DFT results

r2SCAN meta-GGA predicts that Sr2Ag4GaAl3 (P-4m2, tetragonal) has a mean Sr Bader volume of 19.6 Å^3, a mean Ag Bader volume of 28.4 Å^3, a mean Ga Bader volume of 20.9 Å^3 and a mean Al Bader volume of 15.5 Å^3. HSE06 hybrid DFT predicts that ZnAl2Te4 (zinc aluminum telluride) (Fd-3m, cubic) has a calculated minimum vertical gap between the valence and conduction bands of 1.39 eV, a calculated Eg^SOC of 0.92 eV and a calculated spin-orbit-corrected direct band-gap energy of 0.97 eV. r²SCAN+U+rVV10 predicts that Tl2MnCl5 (Cm) has a net spin moment of 0.5 Bohr magnetons per atom. r2SCAN meta-GGA gives ScPtIn (Pnma, orthorhombic) an unsigned quadrupole coupling constant (QCC) of In of 232 MHz and a highest In NQR frequency of 38.0 MHz. r²SCAN+rVV10 shifted to the HSE06 gap gives C22H18Cr2HgO10 (P-1, triclinic) a direct optical absorption onset E_onset at 1 μm⁻¹ of 3.41 eV, a calculated absorption onset relative to the band gap of 0.02 eV, a direct optical absorption onset E_onset at 10 μm⁻¹ of 3.41 eV, an optical absorption coefficient for vertical transitions at a wavelength of 589 nm of 0.00 per μm and an ideal solar conversion efficiency of a 0.5 micron thick PV cell without phonon-assisted absorption of 1.6 %. r2SCAN meta-GGA gives Tm6Ni2Ga (Immm, orthorhombic) a reflectance at a wavelength of 450 nm of 50 %, a reflectance at a wavelength of 550 nm of 56 %, a reflectance at a wavelength of 633 nm of 57 % and a reflectance at a wavelength of 650 nm of 57 %. r2SCAN meta-GGA gives CoNiZnGe (F-43m, cubic) a Ge 4s orbital occupancy per atom of 1.5, a DOS-weighted average of E − EF over occupied Ge 4s states of -10.18 eV, a Ge 4p orbital occupancy per atom of 3.5 and a DOS-weighted average of E − EF over occupied Ge 4p states of -4.89 eV. r²SCAN+rVV10 predicts that Cs2LiVS4 (Fddd, orthorhombic) has a ΔE(VB1–VB2) of 0.00 eV.